Simulation summary

HSE06 gives Nb3Ir2NiZnAl2 (Amm2) a calculated band gap of 0.00 eV.

LDA gives In3AlPAs3 (R3m) (+3% uniaxial strain along [1-100]) a calculated band gap of 0.00 eV.

v2-sregTM predicts that tetragonal niobium nitride Nb₄N₅ (I4/m, #87) has a calculated band gap of 0.00 eV.

PBEsol gives orthorhombic Zn₃Hg₂S₂Te₃ (Imm2, #44) (uniaxial [100] strain of +2%, laterally clamped) (remark: without LO-TO splitting) a highest-frequency Γ mode without LO–TO splitting of 259 cm⁻¹.

WC gives cubic Pt-Pd compound Pt₇Pd (Fm3̄m, #225) a formation enthalpy of -0.01 eV atom⁻¹.

rev-vdW-DF2 predicts that monoclinic Fe-Co-Pt-Ni compound Fe₂CoPt₆Ni₃ (C2/m, #12) (remark: doubtful: it includes the strain energy of another functional's geometry) has an alloy formation enthalpy from the P4/mmm parent compounds FePt₂Ni and CoPt₂Ni of 5.042 meV atom⁻¹.

LDA predicts that tetragonal Ru-Ag-Zn compound RuAgZn₂ (P4/mmm, #123) (at the lattice parameters of RuCuZn₂) (remark: without LO-TO splitting) has a highest-frequency Γ mode without LO–TO splitting of 315 cm⁻¹.

PBEsol gives rhombohedral In₅Ga₂P₃Bi₄ (R3m, #160) a lowest optical phonon frequency at Γ (imaginary shown as negative) of 14.92 cm⁻¹.

r2SCAN gives tetragonal Ba-Cd-Au-Ga compound BaCdAu₂Ga (I4̄m2, #119) an average volume per atom of 24.6 A^3/atom.

r2SCAN gives Cu2ZnGeTe4 (I-4) (+0.5% biaxial strain in the (110) plane) a lattice parameter c of 12.05 angstrom, a theoretical density of 5.883 g/cm^3, a mean nearest-neighbor separation of 2.584 angstrom, a shortest Zn nearest-neighbour distance of 2.641 angstrom, a first-shell Zn bond distance (max.) of 2.646 angstrom and an ε_⊥ (normal to the (110) plane) of -0.337 %. When unstrained Cu2ZnGeTe4 (stannite, I-42m) is measured, the density is 6.067 g/cm³ (300 K, X-ray).

PBEsol predicts that Zn3SeTe2 (I-4m2) has a calculated band gap of 1.02 eV.

LDA gives TaCo5 (Cmmm) (on the lattice of TaRh5) a calculated band gap of 0.00 eV.

PET-OMat-S (machine-learned potential) predicts that rhombohedral Al₂In₃NSb₄ (R3m, #160) (remark: without LO-TO splitting) has a highest-frequency Γ mode without LO–TO splitting of 678 cm⁻¹.

r2SCAN predicts that tetragonal zirconium aluminum silicide ZrAl₂Si (I4̄m2, #119) has a resistivity–mean free path product in the basal plane of 30.20 10⁻¹⁶ Ω m² and a ρ_0 × λ (∥ c) of 45.68 10⁻¹⁶ Ω m².

r2SCAN gives rhombohedral calcium yttrium tin oxide CaY₂SnO₆ (R3, #146) (+1.5% equibiaxial strain in (101̄0)) a calculated minimum direct energy gap of 4.343 eV.

HSE06 gives monoclinic Al₃Cd₃Sb₃SO₂ (Cm, #8) a formation enthalpy of -0.70 eV atom⁻¹.

HSE06 predicts that trigonal magnesium tin telluride Mg₂SnTe₃ (P3̄m1, #164) (remark: doubtful: the gap is so narrow that the bands may be crossed or inverted) has a calculated band gap of 0.14 eV.

PBEsol gives CdTiBr6 (R-3) a hole conductivity effective mass (directional harmonic mean) of 0.834 mₑ, an arithmetic mean of the Voigt and Reuss shear moduli of 14.44 GPa, an E_VRH of 36.42 GPa, a C11 of 41.40 GPa and a C12 of 12.81 GPa.

PBEsol predicts that cubic CdCa₂TeO₆ (Fm3̄m, #225) has an average volume per atom of 13.5 A^3/atom.

HSE06 gives cubic Mo-Cu compound MoCu₃ (Fm3̄m, #225) an electronic DOS in a window of about ±0.2 eV centered on the Fermi energy of 0.549 states/eV per atom and an average Fermi velocity of 3.906 10⁵ m/s.

MACE-MPA-0 (machine-learned potential) predicts that tetragonal barium vanadium oxide Ba₂VO₄ (I4/mmm, #139) (remark: without LO-TO splitting) has a highest-frequency Γ mode without LO–TO splitting of 457 cm⁻¹.

PBEsol gives orthorhombic Pd-Ni-Au-In compound PdNiAuIn (Pmmm, #47) (-2% equibiaxial strain in (001)) (remark: doubtful) an average Fermi velocity of 4.220 10⁵ m/s.

HSE06+D3(BJ) gives At2Br (C2) a calculated band gap of 1.39 eV.

PBEsol predicts that monoclinic ordered Al₀.₄Sc₀.₆N (C2/m, #12) (remark: without LO-TO splitting) has a highest-frequency Γ mode without LO–TO splitting of 718 cm⁻¹.

LDA predicts that rhombohedral rubidium lithium arsenide RbLi₂As (R3̄m, #166) has an electron band mass of 0.15 mₑ.

r2SCAN gives tetragonal Y-Au-In compound Y₂AuIn (P4/mmm, #123) (remark: doubtful) an average Fermi velocity of 5.133 10⁵ m/s.

PBEsol predicts that cubic Hf-Zr-Mo-Ir compound HfZrMoIr (F4̄3m, #216) has an electrical resistivity at 300 K of 18.8 uOhm cm.

MACE-MPA-0 (machine-learned potential) gives tetragonal titanium palladium silicide TiPd₅Si₄ (P4/mmm, #123) (remark: without LO-TO splitting) a highest-frequency Γ mode without LO–TO splitting of 268 cm⁻¹.

r2SCAN gives tetragonal AlB₄N₅ (I4̄, #82) (+3% equibiaxial strain in (001)) an ε_⊥ (normal to the (001) plane) of -1.879 %.

HSE06 gives monoclinic AlGaSSe₂ (Cc, #9) (-4.5% equibiaxial strain in (001)) a first-shell Al bond distance (max.) of 2.430 angstrom and an ε_⊥ (normal to the (001) plane) of 1.261 %.

HSE06 predicts that InAlO2 (Pna21) has an average volume per atom of 16.2 A^3/atom.

PBEsol predicts that trigonal Ca₃Ga₃Si₂NbO₁₄ (P321, #150) has an average volume per atom of 12.2 A^3/atom.